With HSEsol, we obtain for a 2D sheet of SnO₂ (bilayer, one layer rotated by 180°, O directly above O) a computed band gap E_g of 3.86 eV.

With GGA-PBEsol, we obtain for SrCaNCl [R3m] a computed band gap E_g of 2.09 eV.